Simulation summary

When full-Heusler YPd2Pb (r2SCAN structure) is calculated with r²SCAN+SOC + Boltzmann transport with a constant mean free path (remark: the same calculation in r2SCAN missed its lab check; the lattice has imaginary phonons at 295 K in one or more functionals), the apparent charge-carrier density from the modulus of the mean Hall constant at 295 K is 1.94 ×10²² cm⁻³ and the μ_H/λ at 295 K (mean free path λ in nm) is 2.21 cm2/V·s.
We ran HSE06 on interstitial Ir in beta-Si3N4 [P63/m] (net spin 1 μB at charge -2 and 0 μB at charge -3, in a metastable form at charge -3) (remark: one charge is never the lowest (negative U); such values missed their lab check) and found that its full width at half maximum of the emission band at 0 K for hole capture at charge -3 is 0.55 eV.
When RuAl (ruthenium aluminide) [Pm-3m, No. 221] (in shear on (123) along [-1-11], other stresses relaxed) is calculated with r2SCAN (remark: past the first instability in r2SCAN), the shortest interatomic distance d(Ru–Ru) at the highest stress for pairs that were neighbours before straining is 2.8 Å, the length of the longest original Ru–Ru bond at the stress maximum is 3.41 Å, the shortest interatomic distance d(Al–Al) at the highest stress for pairs that were neighbours before straining is 2.8 Å, the length of the longest original Al–Al bond at the stress maximum is 3.41 Å, the shortest interatomic distance d(Ru–Al) at the highest stress for pairs that were neighbours before straining is 2.53 Å and the maximum Ru–Al bond length at peak stress (bonds as defined in the unstrained crystal) is 2.74 Å.
When an O atom (bonded to 1 In and 2 Ga; 2.65 Å from the defect) at an O vacancy (charge +2; the missing O was bonded to 2 In and 2 Ga; nearest metals Ga at 2.0 Å, Ga at 2.3 Å, In at 2.5 Å, In at 2.5 Å and Ga at 3.0 Å) in amorphous InGaZnO4 quenched at 3 K/ps is calculated with r2SCAN (remark: such values missed their lab check; a learned potential made the glass), the NQCC C_Q for ¹⁷O is 6.16 MHz and the electric-field-gradient (EFG) asymmetry η is 0.23.
When [Sn(HPO4)(OH)2]²⁻(aq) (trigonal pyramidal, singlet, ligand bound by 1 phosphoryl O, protonated at phosphoryl O; ligand, in any protonation state: phosphate) is calculated with B3LYP-D4/C-PCM with no outer waters, the highest harmonic frequency is 3788 1/cm.
We ran RPBE//rev-vdW-DF2 on SiClOCH(CH2N(CH3)2)(CH3) adsorbed on Ni/Si-terminated NiSi(010) (axes b < a < c) (remark: the same calculation in rev-vdW-DF2 missed its lab check; some starts fell apart, so it may be short-lived) and found that its formation energy (against CH4(g), NH3(g), H2O(g), SiH4(g), HCl(g) and H2(g)) is 4.20 eV.
We ran transition-state theory on r²SCAN+rVV10 on Mo on Ru(0001)-supported pseudomorphic bilayer Pd (one adatom) (remark: not checked against measurements; functionals disagree on its spin; the added element's arrangement is assumed) and found that its adatom hop rate per path along the easy diffusion direction at 25 °C is 3.7e+10 s⁻¹ and its adatom hop rate per path along the easy diffusion direction at 100 °C is 8.4e+10 s⁻¹.
When the reaction O-H* + MoCp2H2 → O-MoH2(C5H5)* + CpH (MoCp2H2 = bis(cyclopentadienyl)dihydridomolybdenum) at a full inhibitor layer of acetylacetone (enol) (bound by Hacac + OH* → C5H7O2* + H2O; 3.6 per nm²), less one molecule per cell, on amorphous Al2O3 with 7.2 OH/nm² (1.11 nm² cell) is calculated with optB88-vdW//r²SCAN+rVV10 (remark: not checked against measurements; one patch of a glass that a learned potential made; the slab has a lower form), the ΔE_rxn (separated reactants → adsorbed products) is 1.55 eV.
We ran HSE06 on Ti adatom on freestanding monolayer 1T-PtS2 (remark: the same atoms are lower as another defect; a hybrid suits the metal reservoir poorly; not checked against measurements) and found that its formation energy of the neutral defect relative to hcp Ti is -0.12 eV.
We ran r²SCAN on r²SCAN+rVV10 geometries on one H2O molecule in glassy HfSiO4 (at one cell's bottleneck, centred 1.37 Å from the nearest atom of the undisturbed glass, closest contact H to O 1.70 Å) (remark: not checked against measurements; a learned potential made the glass; bonds of the glass change; for the intact gas, which may also react with the glass; the barrier is only a lower bound for its path) and found that its energy barrier for permeation from the gas phase to the highest saddle point on the most favourable path through the glass is 0.55 eV and its E_TS − E_min for diffusion (TS: highest point of the easiest path through the glass, min: lowest-energy site) is 1.59 eV.
We ran r²SCAN+rVV10 on an inhibitor layer of 3-hexyne (bound by hexyne + H* → C6H11*) on Si(100)-(2×1) with two H per dimer, one on each dimer atom (1.18 nm² cell, 0.8 molecules per nm²) (remark: this layer may not form) and found that its mean d_C-Si at the adsorbate-surface interface is 1.87 Å, its mean fragment charge (Bader) for the largest adsorbed piece of a molecule is -0.70 e and its shift in the slab cell's dipole moment on inhibitor coverage, relative to the uninhibited surface (positive end towards vacuum counted as positive) is 0.24 e Å.
When interstitial W in monoclinic As2Se3 [P21/c] is calculated with r²SCAN+rVV10 with HSE06 band edges (remark: a lower state may be missing; such peaks were too low in GaN), the vertical emission energy for radiative electron capture by the +1 state is 0.96 eV.